{"formula": "gaseous Si(OH)(OtBu)3⁺", "case": "doublet, cation of: tris(tert-butoxy)(hydroxy)silane", "xc": "ωB97X-D3(BJ)", "lowest Hirshfeld spin population on one tert-butoxo ligand": 0.01, "highest Hirshfeld spin population on one tert-butoxo ligand": 0.94}